Calculated properties

Crystal & Symmetry & Case & Method & Remark & Result \\
\hline
amorphous In-Ga-Zn-O (In:Ga:Zn = 3:1:2) & - & In atom (bonded to 6 O; 3.62 Å from the defect) (the higher in coupling of 2 such) at interstitial H (charge -1; as H on metal; nearest metals Ga at 1.7 Å, In at 1.9 Å, In at 2.3 Å, Zn at 3.2 Å and Ga at 3.5 Å) & HSE06 on r²SCAN geometries & such values missed their lab check, which had only other elements; a learned potential made the glass; usually not the lowest form at this charge & ¹¹⁵In C_Q -135 MHz \\
3C-silicon carbide & - & Mn(i) center, charge state +2, 5 unpaired electrons, free-carrier scattering neglected, defect concentration 1 × 10²⁰ cm⁻³ & r²SCAN + T-matrix and Boltzmann transport & this method missed its lab check on dopants that give free carriers; the defect's scattering is probably a little low; leaves out scattering by the defect's spin or reorientation; may not be converged in the phonon mesh & κL at 200 K 328 W/mK; κL at 400 K 175 W/mK; κL at 600 K 125 W/mK \\
gaseous AlCl2(NC4H8) & - & name: dichloro(pyrrolidino)aluminium & binary-encounter-Bethe (BEB) theory on G0W0 levels//ωB97X-D3(BJ) & this method missed its lab check & maximum of the total ionization cross section σ_ion(E) for electron collisions 22.4 Å² \\
diamond-cubic germanium & - & Cd(Ge) center, at the measured lattice, charge -1, spin 1/2, about Cs symmetry, nucleus: Ge with 3 Ge at 2.42 to 2.43 Å and 1 Cd at 2.51 Å, 4.15 Å from the atom with the most spin & r²SCAN on HSE06 geometries & probably depends on the cell's size; sensitive to the k-mesh; rough, as it's sensitive to the k-mesh; the isotropic part lacks core polarization & a_iso(⁷³Ge) 2.29 MHz; uniaxial part (A∥ − A_iso)/2 of the Ge-73 hyperfine tensor -0.28 MHz \\
wurtzite indium nitride & - & Si(N) center, μ_Si = -2.71 eV and μ_N = -0.2 eV, referenced to the elements & r²SCAN with HSE06 band edges & an unsure finite-size correction; not checked against measurements & formation energy in the +3 charge state with the Fermi level at the valence band maximum 2.27 eV; formation energy in the +2 charge state with the Fermi level at the valence band maximum 2.90 eV \\
CoSi2 & Fm-3m & antisite disorder, long-range order parameter 0.74, where 1 is ordered and 0 random, begun with parallel moments & PBEsol & not fully relaxed & typical nearest-neighbor distance d(Co–Co) 2.46 Å; typical separation of Co from its nearest Si neighbour 2.25 Å; typical nearest-neighbor distance d(Si–Si) 2.52 Å \\
the third transition state in the aqueous cleavage of the Si-Si bond of SiH2-Si on an edge of a ten-atom cage cut from silicon and capped with H, as on a (100) face (a cluster model of silicon) by HF2⁻ with NH4⁺ & - & 3 further explicit waters, etchant at 1 mol/L, its parts already together, associative path; at this point: H transfer & B3LYP-D4/C-PCM & - & Si–Si_LG distance (LG: leaving group) 3.705 Å; magnitude of the imaginary wavenumber 1297 cm-1 \\
rutile tin dioxide & - & V(Sn)-Sb(Sn) pair, charge -2, spin 1/2, about C1 symmetry, nucleus: Sn with 6 O at 2.04 to 2.09 Å, 3.98 Å from the atom with the most spin & r²SCAN on HSE06 geometries & not fully relaxed & ∫(ρ↑ − ρ↓) dV over the atom's Voronoi cell -0.001 electrons \\